Calculated properties

| Crystal | Symmetry | Case | Functional | Remark | ω_max(Γ) [cm-1] | measured |
|---|---|---|---|---|---|---|
| trigonal SrMgZn2Ge2 | P-3m1 | (0001) biaxial strain, ε_∥ = -2.4%, ε_⊥ = 0 | r2SCAN meta-GGA | without LO-TO splitting | 254 | - |
| rhombohedral HgIn4P4S | R3m | - | SevenNet-0+D3(BJ) (machine-learned potential) | without LO-TO splitting | 339 | - |
| monoclinic Hg2Br3I | Cm | under an applied pressure of 2 GPa | DFT-LDA | doubtful; without LO-TO splitting | 156 | - |
| hexagonal Ti6BP2 | P-62m | - | MACE-MPA-0 (machine-learned potential) | without LO-TO splitting | 417 | - |
| tetragonal Au2In2BiSb | P-4m2 | (001) biaxial strain, ε = +2% | HSE06 hybrid DFT | without LO-TO splitting | 128 | - |
| orthorhombic Au2Ag | Immm | - | EAM (force field) | without LO-TO splitting | 146 | - |
| trigonal KScSSe | P3m1 | - | DFT (PBEsol) | without LO-TO splitting | 314 | - |
| La4SnSe3 | I4/mmm | +1.6% uniaxial strain along [100], other dimensions held | DFT (PBEsol) | without LO-TO splitting | 179 | - |
| rhombohedral BaCu2Al | R-3m | - | PET-MAD-S 1.6 (machine-learned potential) | without LO-TO splitting | 304 | - |
| trigonal Pd2Tl3 | P-3m1 | (10-10) biaxial strain, ε = -1.6% | PET-OMat-S (machine-learned potential) | without LO-TO splitting | 148 | - |
| tetragonal Cs2TaOBrF4 | I4mm | - | DFT (PBEsol) | without LO-TO splitting | 894 | - |
| hcp Ni | P63/mmc | - | HSE12 | without LO-TO splitting | 251 | - |
| orthorhombic BaYAuTe3 | Cmcm | - | MACE-MPA-0 (machine-learned potential) | without LO-TO splitting | 149 | - |
| rhombohedral CsErS2 | R-3m | (0001) biaxial strain, ε = -1.2% | PET-OMat-S (machine-learned potential) | without LO-TO splitting | 272 | - |
| rhombohedral LuH2Br | R-3m | - | r2SCAN+D3(BJ) | without LO-TO splitting | 1314 | - |
| TiFeCoSi | F-43m | - | DFT (PBEsol) | without LO-TO splitting | 336 | - |
| tetragonal NbNi6Cd | P4/mmm | - | r2SCAN meta-GGA | without LO-TO splitting | 268 | - |
| cubic Sc3MgO | Pm-3m | - | DFT-LDA | without LO-TO splitting | 450 | - |
| tetragonal NbPd4 | I4/m | (001) biaxial strain, ε = -1.5% | r2SCAN meta-GGA | without LO-TO splitting | 202 | - |
| orthorhombic Mg3ZnO4 | Pmm2 | (001) biaxial strain, ε = +1.5% | DFT (PBEsol) | without LO-TO splitting | 542 | - |
| trigonal BaMgO2 | P3121 | - | vdW-DF3-opt1 | without LO-TO splitting | 633 | - |
| monoclinic TiSnPtSe6 | Cm | - | rVV10 | without LO-TO splitting | 288 | - |
| cubic MnZrF6 | Fm-3m | +1% biaxial strain in the (001) plane | r2SCAN meta-GGA | without LO-TO splitting | 628 | - |
| ZrSe3 | P21/m | +1.5% biaxial strain in the (001) plane | GFN1-xTB (tight binding) | without LO-TO splitting | 254 | unstrained ZrSe3 (ZrSe3 type, P21/m): highest zone-centre phonon = 302 cm⁻¹ (Ag mode, Se-Se pair stretch, Raman) |